Formula & Space group & Theory & Result & experiment \\
\hline
hexagonal Ag$_3$Sb & #194 & PBEsol & crystal density 9.91 g/cm3; electronic density of states at the Fermi level N(E$_F$) 0.26 per eV per atom & Ag3Sb (dyscrasite): density 9.7 g/cm³ \\
ZnWO4 & F-43m & r2SCAN & crystal density 3.37 g/cm3; cohesive energy of the solid 5.53 eV per atom & ZnWO4 (sanmartinite (wolframite type), P2/c): density 7.872 g/cm³ (298 K, X-ray density, X-ray diffraction) \\